Computed values

crystal; system; theory; remark; result
α-quartz SiO2(0001) at an F density of 9.7 per nm²; etch step (*O)2SiF2 + Cl(g) → (*O)SiClF2 + *O• (Cl• breaking the Si-O back bond, from the Si side), periodic surface cell, 1.44 nm² in area; r²SCAN+rVV10; -; "r(Si-Cl) at the TS, bond formed 2.06 Å; Si-O separation at the saddle point (bond broken in the reaction) 2.11 Å; lower bound on the barrier's imaginary frequency along the reaction coordinate at the transition state 237 cm⁻¹"
initially unpassivated silicon (111), 2×2 adatom model with rest atoms, after adsorbing 15.6 bromine atoms per nm²; periodic surface cell, 1.53 nm² in area; r²SCAN+rVV10; "a rebuilt layer, which a real surface needn't reach; from a provisional projection"; "initial-state average ICOHP of the back bonds to Si left unbroken, for surface Si that gains 1 added Br neighbors -5.27 eV; avg. ICOHP (Si–Si back bonds, intact), after modification, surface Si bound to 1 added Br -5.55 eV"
reaction Si2Cl6* → 2 SiCl3* on Ni/Si-terminated NiSi(111) precovered with 1.9 (EtCp) per nm²; slab area 1.54 × 10⁻¹⁴ cm² per cell; optB88-vdW//rev-vdW-DF2; "the same calculation in rev-vdW-DF2 missed its lab check on clean surfaces' barriers; a lower path, on which other bonds change too, may exist; no saddle, and the path may rise further"; "barrier along the proposed path, relative to the adsorbed reactant 1.09 eV; top of the proposed energy profile, with the gas-phase reactant as the zero of energy 0.25 eV"
bare HfO2(-111) slab of the monoclinic polymorph; reaction SiCl4 → SiCl3* + Cl* (dissociative adsorption), slab model with a 1.31 nm² lateral cell; HSE06-D3(BJ)//r²SCAN+rVV10; not checked against measurements; "E_ads of the unreacted molecule (negative = bound) -2.06 eV; reaction energy with the separated reactants as the zero of energy, to the product -2.86 eV; reaction energy for the lowest-energy site found, from separated reactants to product -3.06 eV"
amorphous In-Ga-Zn oxide (In:Ga:Zn = 2:1:1); O atom (of those within 4 Å) whose 1s level changes most at an O vacancy (charge 0); r²SCAN ΔSCF; "not checked against measurements; a learned potential made the glass; some sites may ionize in a larger cell; some sites include a lasting rearrangement of the glass"; "avg. ΔBE(O 1s) (3 sites bonded to 3 In, vs. mean O BE of the defect-free film) -0.30 eV; site-averaged oxygen 1s core-electron binding energy shift (ΔCEBE) for the 3 sites bonded to 3 indium and 1 zinc atoms, relative to the oxygen mean in the defect-free film -0.10 eV; avg. ΔBE(O 1s) (3 sites bonded to 4 In, vs. mean O BE of the defect-free film) 0.07 eV; mean O 1s core-level binding-energy shift over the 3 sites bonded to 1 In, 1 Ga and 2 Zn (relative to the O mean in the defect-free film) 0.14 eV"
clean W(110); "F atom (bonded to 3 W of the surface; one of 2 alike) of reacted SF4 (split into S (on W) and 4 × F (on W)), adsorbed at an areal density of 0.88/nm²"; PBEsol ΔSCF on r²SCAN+rVV10 geometries; "its lab check passed, but had no case like this; other products may be lower"; F 1s core-level binding energy relative to EF (calibrated against one experimental peak) 685.01 eV
the gas-phase protolysis SiBr3I + HI → SiBr2I2 + HBr; -; ωB97M-V//ωB97X-D3(BJ); -; "reaction enthalpy ΔHr (298 K) 12.1 kJ/mol; molar Gibbs energy change on reaction at 100 °C and a pressure of 1 bar 11.4 kJ/mol; molar Gibbs energy change on reaction at 200 °C and a pressure of 1 bar 11.4 kJ/mol; molar Gibbs energy change on reaction at 300 °C and a pressure of 1 bar 11.4 kJ/mol; molar Gibbs energy change on reaction at 400 °C and a pressure of 1 bar 11.4 kJ/mol"
AB-type thermal Ru ALD on Ru(10-11) (A = Ru(dmpd)(EtCp), B = N2H4); doses: 10 Pa for 2 s then 100 Pa for 10 s, with 5 s purges, dmpd: 2,4-dimethylpentadienyl; a mean-field microkinetic model on optB88-vdW//rev-vdW-DF2 (worse than guessing on published processes); "this model missed its lab check; the model has no sink for the precursor's carbon, so any that stays limits growth; no growth of Ru, with solid C favoured; that may be false, as this functional puts deposition too far uphill"; "net areal density of Ru atoms added per cycle at 100 °C 0.00 atoms/nm²; net areal density of Ru atoms added per cycle at 200 °C 0.00 atoms/nm²"